Computed values

crystal  case  theory  remark  segregation energy from a substitutional site in bulk RhAl (negative if bound) (most stable site) [eV]
W→Rh substitution (W in place of Rh) at the Σ3 (112)[1-10] symmetric tilt GB in CsCl-structure RhAl  0.87 nm² per solute atom  r2SCAN  not checked against measurements  -0.52